Within PBE0-D3(BJ)/SMD//B3LYP-D4, the aqueous cleavage of the Si-O bond of Si(CH2Cl)(OH)2-OSiH3 (a cluster model of a low-k film or a silane's monolayer) by water (helped by H3PO4) (3 further explicit waters, etchant at 1 mol/L, associative path) (remark: this method missed its lab check) is found to have a Gibbs free energy barrier at 25 °C (largest rise from the reactants or any preceding minimum) of 85.0 kJ/mol and a common logarithm of the transition-state theory (TST) rate per bond per second in 1 molar etchant at 25 °C of -2.1.
Ge-Ge cleavage by HF2⁻(aq) in SiGe modeled as the GeH(SiH3)2-GeH3 cluster (3 additional explicit water molecules, 1 M etchant, direct pathway without an adduct, not the lowest path found) was studied in r²SCAN-D4/SMD//B3LYP-D4 (remark: this method missed its lab check; ωB97M-V's barriers for Ge and SiGe are far above those from measured etch rates), where its Gibbs free energy barrier at 25 °C (largest rise from the reactants or any preceding minimum) equals 160.2 kJ/mol.
Within ωB97M-V/C-PCM//B3LYP-D4, Si-O bond breaking by F⁻(aq) in a cluster model of hydrogen silsesquioxane (SiH(OH)2-OSiH3) (extra explicit waters: 3, etchant: 1 M, mechanism: associative) (remark: this method missed its lab check) is found to have a Gibbs free energy barrier at 25 °C (largest rise from the reactants or any preceding minimum) of 48.0 kJ/mol and a common logarithm of the transition-state theory (TST) rate per bond per second in 1 molar etchant at 25 °C of 4.4.
the aqueous cleavage of the Ge-Ge bond of GeH(GeH3)(SiH3)-GeH3 (a cluster model of SiGe) by F⁻ (3 further explicit waters, etchant at 1 mol/L, direct path with no adduct) was studied in LC-ωPBE-D3(BJ)/SMD//B3LYP-D4 (remark: this method missed its lab check; ωB97M-V's barriers for Ge and SiGe are far above those from measured etch rates), where its Gibbs free energy barrier at 25 °C (largest rise from the reactants or any preceding minimum) equals 178.3 kJ/mol and its common logarithm of the transition-state theory (TST) rate per bond per second in 1 molar etchant at 25 °C equals -18.4.